{"formula": "diamond-cubic germanium", "case": "indium–nitrogen complex (In_Ge–N_Ge), at the measured lattice, charge -1, spin 1/2, about C3v symmetry, nucleus: Ge with 4 Ge at 2.45 to 2.46 Å, 9.72 Å from the atom with the most spin, mean of 3 alike", "xc": "PBEsol on HSE06 geometries", "remark": "the cell is far too small for this state; sensitive to the k-mesh; rough, as it's sensitive to the k-mesh; the isotropic part lacks core polarization", "isotropic ⁷³Ge hyperfine coupling a [MHz]": -8.66, "axial ⁷³Ge hyperfine coupling b (A∥ = a + 2b) [MHz]": -0.14}